Calculated properties

According to DFT (r2SCAN), Cd2ZnSeTe2 in Cm has a lattice constant a of 7.637 Å, a length of lattice vector b of 13.37 Å and a c of 7.194 Å.

At the vdW-DF2 level, Mg₄Zn₂S₄TeSe in Cm shows a calculated band-gap energy of 2.17 eV.

At the DFT (r2SCAN) level, a substitutional Cr impurity at the Nb site in TaNbC₂ in P6̄m2 (1 of 8 replaced) shows a lattice constant a of 3.688 Å, a c of 4.408 Å, a mean dopant–neighbour distance over the 5 closest atoms of 2.133 Å and a lattice volume change on a per-atom basis of -0.856 %.

At the hybrid DFT (HSE06) level, a substitutional Sb impurity at the S site (next to 4 Zn) in Mg₃Zn₄S₂Se₅ in R3m (1 of 6 replaced) shows a lattice constant a of 4.084 Å, a c of 69.62 Å, a mean dopant–neighbour distance over the 4 closest atoms of 2.643 Å and a lattice volume change on a per-atom basis of 1.945 %.